First-principles data

compound; symmetry; case; functional; remark; formation energy [eV]
PdScSi; P31m; Sc_i^{0} defect, relative to the pure elements, supercell of 27 atoms; HSE06; doubtful: it includes the strain energy of another functional's geometry; 3.24
AsCuGeSe; R3m; Se_i^{0} defect, relative to the pure elements, supercell of 28 atoms; LDA; doubtful: it includes the strain energy of another functional's geometry; 1.51
Sr4TaTi3O12; Im-3m; neutral Sr vacancy, 40-atom cell, from the pure elements; HSE06; doubtful: it includes the strain energy of another functional's geometry; 2.90
SrGe2 (strontium digermanide); R-3m; V_Ge^{0} defect (site 1 of 2), 24-atom simulation cell, Ge-rich chemical potentials; PET-OMAD-S (machine-learned potential); -; 2.13
SrNiSi2; R3m; neutral Sr vacancy, 32-atom cell, from the pure elements; PET-MAD-S 1.6 (machine-learned potential); -; 2.55
As3CdCsZn3; Pmm2; Cd_i^{0} defect, relative to the pure elements, supercell of 32 atoms; optB88-vdW; doubtful: it includes the strain energy of another functional's geometry; 2.17
BiSbSe3; Pmn21; O_i^{0} defect, relative to the pure elements, supercell of 40 atoms; LDA; doubtful: it includes the strain energy of another functional's geometry; -1.19
Ca3LaSn12; P4/mmm; La_Ca^{0} defect (site 1 of 2), relative to the pure elements, supercell of 32 atoms; r2SCAN; -; -0.79
Rh5Ni2; I4/mmm; neutral Ni-on-Rh antisite (site 1 of 3), 35-atom cell, Ni-rich; SevenNet-l3i5 (machine-learned potential); -; 0.27
Cu5MgSc4; P4/mmm; V_Sc^{0} defect (site 1 of 2), relative to the pure elements, supercell of 40 atoms; LDA; doubtful: it includes the strain energy of another functional's geometry; 2.68
Au2Pd7; P-31m; V_Au^{0} defect, 27-atom simulation cell, Au-rich chemical potentials; vdW-DF3-opt2; doubtful: it includes the strain energy of another functional's geometry; 1.44
As4Te3; C2/m; As_i^{0} defect, 42-atom simulation cell, As-rich chemical potentials; MS0; doubtful: it includes the strain energy of another functional's geometry; 1.25
Ca6Se8Y; Fm-3m; V_Se^{0} defect (6-fold site), relative to the pure elements, supercell of 30 atoms; r2SCAN+D3(BJ)-ATM; -; 1.90
HfN5Ti2Zr2; Immm; V_Zr^{0} defect, relative to the pure elements, supercell of 50 atoms; HSE06; doubtful: it includes the strain energy of another functional's geometry; 2.70
Ni4YZn8; C2/m; N_i^{0} defect, relative to the pure elements, supercell of 26 atoms; HSE06; doubtful: it includes the strain energy of another functional's geometry; 0.45
PuRh3; Pm-3m; V_Pu^{0} defect, 32-atom simulation cell, Pu-rich chemical potentials; PBEsol; doubtful: the cells may be in different spin or electronic states, so their differences needn't come from the stated change; -3.90
Ge5Si2Sn; Pmm2; V_Ge^{0} defect (next to 3 Ge and 1 Si), relative to the pure elements, supercell of 32 atoms; r2SCAN; -; 3.24
Al2GaInP4; P2221; P_In^{0} defect, relative to the pure elements, supercell of 32 atoms; HSE06; doubtful: it includes the strain energy of another functional's geometry; 2.87
C7GeSi8; F-43m; C_Si^{0} defect (4-fold site), relative to the pure elements, supercell of 64 atoms; LDA; doubtful: it includes the strain energy of another functional's geometry; 5.24
In4MnS8Sn; R3m; S_i^{0} defect, relative to the pure elements, supercell of 28 atoms; SevenNet-l3i5 (machine-learned potential); not the ground state; 0.87
Ir6Sc5Sn; C2/m; Ir_Sc^{0} defect (site 2 of 3), relative to the pure elements, supercell of 24 atoms; HSE06; doubtful: it includes the strain energy of another functional's geometry; 3.71
C2Hf3Sb; P63/mmc; V_Hf^{0} defect (3-fold site), relative to the pure elements, supercell of 48 atoms; HSE06; doubtful: it includes the strain energy of another functional's geometry; 4.26
Hf3O8Zr; Pmm2; V_O^{0} defect (site 3 of 6), relative to the pure elements, supercell of 24 atoms; LDA; doubtful: it includes the strain energy of another functional's geometry; 6.82
Sc4CuC2Sb; P-6m2; neutral Sc vacancy (site 2 of 2), 32-atom cell, from the pure elements; HSE06; doubtful: it includes the strain energy of another functional's geometry; 3.32